DFT results

Within BEEF-vdW, Nb7Co6 mu phase (at 16 GPa) is found to have a density of states N(E) averaged over approximately EF ± 0.4 eV of 1.006 states/eV per atom.

Ni8B3C (P422) (+2.4% biaxial strain in the (110) plane) was studied in GGA-PBEsol, where its density of states N(E) averaged over approximately EF ± 0.4 eV equals 0.633 states/eV per atom, its E(ε) − E(0) equals 13.13 meV/atom and its ⟨σ∥⟩ (tension positive) equals 10.04 GPa.

La2Al (Pnma) (on the lattice of La2Pt) was studied in BLYP, where its density of states N(E) averaged over approximately EF ± 0.4 eV equals 1.116 states/eV per atom.

Sn2C11Si (R3m) was studied in r²SCAN (remark: doubtful), where its density of states N(E) averaged over approximately EF ± 0.4 eV equals 0.064 states/eV per atom.

Within GGA-PBEsol, HfSnS2Te2 (Imma) (+2.4% biaxial strain in the (001) plane, other dimensions held) is found to have a density of states N(E) averaged over approximately EF ± 0.4 eV of 0.358 states/eV per atom, an E(ε) − E(0) of 6.833 meV/atom and a ⟨σ∥⟩ (tension positive) of 1.631 GPa.

GePb11 (P31m) was studied in GGA-PBEsol, where its density of states N(E) averaged over approximately EF ± 0.4 eV equals 0.408 states/eV per atom.

Sn2GeTeSe3 (P1) (P1 order with 42% unlike pairs) was studied in r²SCAN, where its density of states N(E) averaged over approximately EF ± 0.4 eV equals 0.331 states/eV per atom and its relative energy vs. Cm ordering equals -4.929 meV/atom.

Within HSEsol, elemental lead (Pb) (I4/mmm) is found to have a density of states N(E) averaged over approximately EF ± 0.4 eV of 0.446 states/eV per atom.

VPd (P4/mmm) (on the lattice of VAu) was studied in GGA-PBEsol, where its density of states N(E) averaged over approximately EF ± 0.4 eV equals 1.131 states/eV per atom.

Hf5MoC4N2 (C2/m) was studied in GGA-PBEsol, where its density of states N(E) averaged over approximately EF ± 0.4 eV equals 0.263 states/eV per atom.

MnCuCo4Sn2 (P4/mmm) (+1.5% biaxial strain in the (001) plane) was studied in HSE (remark: doubtful: it relaxed to a cell whose proportions differ from the given one's by over 8%), where its density of states N(E) averaged over approximately EF ± 0.4 eV equals 0.306 states/eV per atom, its spin polarization near EF equals -27.70 %, its largest atomic spin magnetic moment equals 4.082 μB, its E(ε) − E(0) equals 1.969 meV/atom and its ⟨σ∥⟩ (tension positive) equals 1.791 GPa.

Within MS-B86bl, Cu6MgGe (Cmmm) (P4/mmm order) is found to have a density of states N(E) averaged over approximately EF ± 0.4 eV of 0.292 states/eV per atom.

Within HSEsol, Sc6SnGeO4 (C2/m) is found to have a density of states N(E) averaged over approximately EF ± 0.4 eV of 0.361 states/eV per atom.

CrMoN2 (Cm) (on the lattice of CrNbN2) was studied in GGA-PBEsol, where its density of states N(E) averaged over approximately EF ± 0.4 eV equals 0.485 states/eV per atom and its largest atomic spin magnetic moment equals 2.311 μB.

Within r²SCAN, V4Pd4AgAu3 (C2) (-1% biaxial strain in the (001) plane) is found to have a density of states N(E) averaged over approximately EF ± 0.4 eV of 0.841 states/eV per atom, a spin polarization near EF of 41.76 % and a largest atomic spin magnetic moment of 1.700 μB.

Hf4CoNi3Ge4 (I-42m) was studied in GGA-PBEsol, where its density of states N(E) averaged over approximately EF ± 0.4 eV equals 0.618 states/eV per atom.

Cu6Fe2ZrS8 (P-4m2) was studied in BEEF-vdW (remark: not the ground state; doubtful: the average over energy may be far from the value at the Fermi level itself, and can even change the other way), where its density of states N(E) averaged over approximately EF ± 0.4 eV equals 0.497 states/eV per atom.

Ir5Co (Amm2) (spins up-down-up-down) was studied in GGA-PBEsol, where its density of states N(E) averaged over approximately EF ± 0.4 eV equals 1.315 states/eV per atom and its largest atomic spin magnetic moment equals 0.961 μB.

Within WC, MnTiVSe4 (Cm) (spins up-up-down-down) is found to have a density of states N(E) averaged over approximately EF ± 0.4 eV of 0.690 states/eV per atom, a largest atomic spin magnetic moment of 3.430 μB and an energy relative to the ferromagnetically initialized state of -10.25 meV per Mn atom.

Within BEEF-vdW, Ge6Si5C3 (Cm) is found to have a density of states N(E) averaged over approximately EF ± 0.4 eV of 0.059 states/eV per atom.

WVO4 (I41md) was studied in TASK, where its density of states N(E) averaged over approximately EF ± 0.4 eV equals 0.351 states/eV per atom.

BaTa4C6 (P4/mmm) (+2% uniaxial strain along [110]) was studied in GGA-PBEsol, where its density of states N(E) averaged over approximately EF ± 0.4 eV equals 0.551 states/eV per atom, its E(ε) − E(0) equals 1.633 meV/atom and its uniaxial stress (tension positive) equals 1.774 GPa.

Cu3AuAg2Zn8 (Pm) (at 10 GPa) was studied in OFR2 (remark: doubtful: the cell's symmetry or starting geometry may have kept it from a lower structure), where its density of states N(E) averaged over approximately EF ± 0.4 eV equals 0.219 states/eV per atom.

Ti5Co2 (C2/c) (at 5 GPa) was studied in HSEsol (remark: doubtful: the cell's symmetry or starting geometry may have kept it from a lower structure), where its density of states N(E) averaged over approximately EF ± 0.4 eV equals 0.475 states/eV per atom.

Ca3Fe2O5F2 (I4/mmm) was studied in WC, where its density of states N(E) averaged over approximately EF ± 0.4 eV equals 0.326 states/eV per atom, its spin polarization near EF equals -28.58 % and its largest atomic spin magnetic moment equals 3.307 μB.

FeCu3C6N6 (P-31m) was studied in GGA-PBEsol, where its density of states N(E) averaged over approximately EF ± 0.4 eV equals 0.470 states/eV per atom, its spin polarization near EF equals -34.72 % and its largest atomic spin magnetic moment equals 0.427 μB.

Within DFT-LDA, In2PAs (P-3m1) (P-3m1 order with 25% unlike pairs) is found to have a density of states N(E) averaged over approximately EF ± 0.4 eV of 0.415 states/eV per atom.

Within r2SCAN+D3(BJ), Ti6P3Se4S2 (C2/m) (on the lattice of Hf6P3Se4S2) is found to have a density of states N(E) averaged over approximately EF ± 0.4 eV of 0.477 states/eV per atom.

Mn3Pt7 (C2/m) (no spin) was studied in r²SCAN, where its density of states N(E) averaged over approximately EF ± 0.4 eV equals 1.540 states/eV per atom and its energy difference ΔE with respect to the ferromagnetically initialised state equals 2191 meV per Mn atom.

Within GGA-PBEsol, Co8Sn (I4/mmm) (no spin) is found to have a density of states N(E) averaged over approximately EF ± 0.4 eV of 2.244 states/eV per atom and an energy difference ΔE relative to the calculation started from ferromagnetic (FM) order of 156.7 meV per Co atom.

Within GGA-PBEsol, V6Cr2Mo3In (Immm) (at 3 GPa) is found to have a density of states N(E) averaged over approximately EF ± 0.4 eV of 0.807 states/eV per atom.

Within vdW-DF2, NaCl-type lanthanum monobismuthide is found to have a density of states N(E) averaged over approximately EF ± 0.4 eV of 0.167 states/eV per atom.